Q: What does a mean-field microkinetic model on rev-vdW-DF2 (worse than guessing on published processes) give for thermal ALD of Ru on Ru(0001) from Ru(EtCp)2, then N2O (doses: 10 Pa for 2 s then 100 Pa for 10 s, with 5 s purges) (remark: this model missed its lab check; the model has no sink for the precursor's carbon, so any that stays limits growth; self-limited growth)?
A: The net Ru GPC at 400 °C is 1.6 atoms/nm².